HfCr2C2 (space group R-3m)
functional: MACE-MPA-0 (machine-learned potential)
G_VRH: 99.71 GPa
E_Hill: 256.9 GPa
elastic stiffness constant C11: 387.6 GPa
elastic stiffness constant C12: 103.8 GPa
elastic stiffness constant C13: 117.3 GPa
elastic stiffness constant C33: 365.5 GPa

Pt6PbAl (space group P4/mmm)
functional: PET-OMat-S (machine-learned potential)
G_VRH: 51.56 GPa
E_Hill: 141.4 GPa
elastic stiffness constant C11: 229.7 GPa
elastic stiffness constant C12: 169.9 GPa
elastic stiffness constant C13: 152.6 GPa
elastic stiffness constant C33: 240.0 GPa

Ag2F12Mg (space group P-4m2)
functional: SevenNet-l3i5+D3(BJ) (machine-learned potential)
remark: doubtful: it relaxed to a cell whose proportions differ from the given one's by over 8%
G_VRH: 4.12 GPa
E_Hill: 11.25 GPa
elastic stiffness constant C11: 36.55 GPa
elastic stiffness constant C12: 16.96 GPa
elastic stiffness constant C13: 5.54 GPa
elastic stiffness constant C33: 14.24 GPa

ordered Hg0.75Zn0.25Te (space group Amm2)
functional: PBEsol
G_VRH: 15.43 GPa
E_Hill: 41.41 GPa
polycrystalline Poisson's ratio ν (Hill average): 0.342
polycrystalline longitudinal sound velocity: 2.936 km s⁻¹
transverse acoustic velocity vT in polycrystalline form: 1.440 km s⁻¹
Debye temperature ΘD from the average sound velocity: 150.4 K

BiBrSe (space group P6_3mc)
functional: LDA
G_VRH: 14.11 GPa
E_Hill: 36.08 GPa
elastic stiffness constant C11: 58.15 GPa
elastic stiffness constant C12: 23.30 GPa
elastic stiffness constant C13: 16.09 GPa

Hf2SnO (space group Cc)
functional: MACE-MPA-0 (machine-learned potential)
G_VRH: 27.69 GPa
E_Hill: 76.88 GPa
polycrystalline Poisson's ratio ν (Hill average): 0.388
polycrystalline longitudinal sound velocity: 3.648 km s⁻¹
transverse acoustic velocity vT in polycrystalline form: 1.560 km s⁻¹
Debye temperature ΘD from the average sound velocity: 200.5 K

LuN2OTa (space group P2_1/c)
functional: MACE-MPA-0 (machine-learned potential)
G_VRH: 75.00 GPa
E_Hill: 197.5 GPa
polycrystalline Poisson's ratio ν (Hill average): 0.317
polycrystalline longitudinal sound velocity: 5.135 km s⁻¹
transverse acoustic velocity vT in polycrystalline form: 2.659 km s⁻¹
Debye temperature ΘD from the average sound velocity: 381.6 K

Al3Ga3P4Sb2 (space group P3m1)
functional: PBEsol+SOC
G_VRH: 37.44 GPa
E_Hill: 95.05 GPa
elastic stiffness constant C11: 121.7 GPa
elastic stiffness constant C12: 44.99 GPa
elastic stiffness constant C13: 35.66 GPa
elastic stiffness constant C33: 143.0 GPa